Ti₂Ni₄Cu₃ [P3̄m1] by DFT-r2SCAN → real permittivity ε′ at 633 nm 2.6, imaginary permittivity ε″ at 633 nm 25
W3CoB3 [Cmcm] by DFT-r2SCAN → real permittivity ε′ at 633 nm 1.8, imaginary permittivity ε″ at 633 nm 27
PdPt₂Al₂ [P4/mbm] by DFT-r2SCAN → real permittivity ε′ at 633 nm -2.2, imaginary permittivity ε″ at 633 nm 18
BaNi₂As₄ [Immm] by DFT-r2SCAN → real permittivity ε′ at 633 nm -0.68, imaginary permittivity ε″ at 633 nm 18
YScAgAl [F4̄3m] by DFT-r2SCAN → real permittivity ε′ at 633 nm -1.5, imaginary permittivity ε″ at 633 nm 15
Nb₅Si₃ [I4/mcm] by DFT-r2SCAN → real permittivity ε′ at 633 nm 0.38, imaginary permittivity ε″ at 633 nm 21
BiHfSnO6 [P42nm] by DFT-r2SCAN → real permittivity ε′ at 633 nm 5.5, imaginary permittivity ε″ at 633 nm 2.1
CaPdSi₂ [Cmcm] by DFT-r2SCAN → real permittivity ε′ at 633 nm -1.6, imaginary permittivity ε″ at 633 nm 8.7